| compound | symmetry | method | result |
|---|---|---|---|
| strontium calcium indium oxide Sr2CaInO | P4/mmm, No. 123 | r2SCAN meta-GGA | density 4.335 g/cm^3; avg. NN distance rNN 2.711 angstrom; a-axis length 5.316 angstrom; cell parameter along the c axis 4.692 angstrom; mean O-site bond distance (CN = 6) 2.554 angstrom |
| In3AlN3As | Cm, No. 8 | r2SCAN meta-GGA | density 6.076 g/cm^3; avg. NN distance rNN 2.113 angstrom; a-axis length 11.88 angstrom; lattice parameter b 3.560 angstrom; cell parameter along the c axis 6.397 angstrom; angle β between the conventional lattice vectors a and c 99.26 ° |
| V3Mo3Ge2Si | P-62m, No. 189 | r2SCAN meta-GGA | density 7.874 g/cm^3; avg. NN distance rNN 2.518 angstrom; a-axis length 6.875 angstrom; cell parameter along the c axis 3.163 angstrom; mean V-site bond distance (CN = 13) 2.826 angstrom |
| GaSbS2 | P2/c | r2SCAN meta-GGA | density 4.861 g/cm^3; avg. NN distance rNN 2.490 angstrom; a-axis length 8.322 angstrom; lattice parameter b 3.525 angstrom; cell parameter along the c axis 6.133 angstrom; angle β between the conventional lattice vectors a and c 103.9 ° |
| Ti2MoS5Se | Cm, No. 8 | r²SCAN+D3(BJ) | density 4.207 g/cm^3; avg. NN distance rNN 2.424 angstrom; a-axis length 17.27 angstrom; lattice parameter b 3.285 angstrom; cell parameter along the c axis 6.293 angstrom; angle β between the conventional lattice vectors a and c 107.7 ° |
| CsBaSbBr6 | P312, No. 149 | r2SCAN meta-GGA | density 3.456 g/cm^3; avg. NN distance rNN 2.961 angstrom; a-axis length 7.941 angstrom; cell parameter along the c axis 7.668 angstrom; mean Ba-site bond distance (CN = 6) 3.219 angstrom |
| La2In2Se5S | Cm, No. 8 | rVV10 | density 5.030 g/cm^3; avg. NN distance rNN 2.755 angstrom; a-axis length 19.93 angstrom; lattice parameter b 4.396 angstrom; cell parameter along the c axis 7.617 angstrom; angle β between the conventional lattice vectors a and c 112.5 ° |
| B5N4As | I-4 | r2SCAN meta-GGA | density 4.217 g/cm^3; avg. NN distance rNN 1.632 angstrom; a-axis length 6.132 angstrom; cell parameter along the c axis 3.874 angstrom; mean As-site bond distance (CN = 4) 1.910 angstrom |
| barium zinc sulfide BaZnS2 | R-3m, No. 166 | HSE06 hybrid DFT | density 2.994 g/cm^3; avg. NN distance rNN 2.384 angstrom; a-axis length 4.871 angstrom; cell parameter along the c axis 21.61 angstrom; mean Zn-site bond distance (CN = 2) 2.120 angstrom |
| CdMg3S3Se | R3m, No. 160 | r2SCAN meta-GGA | density 3.089 g/cm^3; avg. NN distance rNN 2.478 angstrom; a-axis length 4.092 angstrom; cell parameter along the c axis 40.09 angstrom; mean Mg-site bond distance (CN = 4) 2.497 angstrom |
| Cd5S4Te | P3m1, No. 156 | r2SCAN meta-GGA | density 4.995 g/cm^3; a-axis length 4.256 angstrom; mean Cd-site bond distance (CN = 4) 2.609 angstrom |
| RhNiAl2 intermetallic | Fm-3m, No. 225 | r2SCAN meta-GGA | density 7.100 g/cm^3; avg. NN distance rNN 2.539 angstrom; a-axis length 5.864 angstrom; mean Ni-site bond distance (CN = 8) 2.539 angstrom |